{"formula": "Na₂AgBi intermetallic", "sg": "No. 67", "xc": "r2SCAN+rVV10", "magnetic moment [μB/atom]": 0.00}
{"formula": "Sc₂NiGa₃ intermetallic", "sg": "No. 194", "xc": "r2SCAN", "magnetic moment [μB/atom]": 0.16}
{"formula": "lithium ruthenium tungsten oxide (LiRuWO₆)", "sg": "No. 60", "xc": "r2SCAN+rVV10", "magnetic moment [μB/atom]": 0.00}
{"formula": "CsB₂F₇", "sg": "No. 43", "xc": "PBE", "magnetic moment [μB/atom]": 0.00}
{"formula": "barium lead fluoride (BaPb₂F₆)", "sg": "No. 174", "xc": "PBE0", "magnetic moment [μB/atom]": 0.00}
{"formula": "tantalum nitride (Ta₂N)", "sg": "No. 164", "xc": "r2SCAN", "magnetic moment [μB/atom]": 0.00}
{"formula": "chromium iron tin germanide (CrFe₂SnGe₂)", "sg": "No. 38", "xc": "r2SCAN", "magnetic moment [μB/atom]": 1.01}
{"formula": "Rb2KMnO4", "sg": "Imm2", "xc": "r2SCAN+U", "remark": "the magnetic order is undecided", "magnetic moment [μB/atom]": 0.25}
{"formula": "PbO", "sg": "Ibam", "xc": "r2SCAN+rVV10", "magnetic moment [μB/atom]": 0.00}
{"formula": "Pb2ZnOsO6", "sg": "C2/m", "xc": "r2SCAN", "magnetic moment [μB/atom]": 0.20}
{"formula": "Ga3PSe3", "sg": "Cm", "xc": "HSE06", "magnetic moment [μB/atom]": 0.00}
{"formula": "yttrium iron silicide (YFe₄Si₂)", "sg": "No. 58", "xc": "r2SCAN", "magnetic moment [μB/atom]": 1.31}
{"formula": "KAlSi₃O₈", "sg": "No. 5", "xc": "r2SCAN0", "magnetic moment [μB/atom]": 0.00}
{"formula": "Rb2Fe3O2(BO3)2", "sg": "C2", "xc": "r2SCAN", "magnetic moment [μB/atom]": 0.27}
{"formula": "V₂P₂O₇", "sg": "No. 12", "xc": "r2SCAN+U", "magnetic moment [μB/atom]": 0.00}
{"formula": "Li₅Zn₄Pb intermetallic", "sg": "No. 88", "xc": "r2SCAN", "magnetic moment [μB/atom]": 0.00}